Computed values

DD-PBE0 on HSE06 geometries predicts that the complex formed by a P-for-N substitution and a Be-for-Ga substitution in wurtzite GaN (charge 0, spin 1/2, about Cs symmetry, nucleus: Ga with 4 N at 1.97 to 1.98 Å, 3.14 Å from the atom with the most spin) has a quadrupole coupling eQVzz/h of ⁶⁹Ga of 7.11 MHz and a net spin on the atom (in its Voronoi cell) of -0.001 electrons.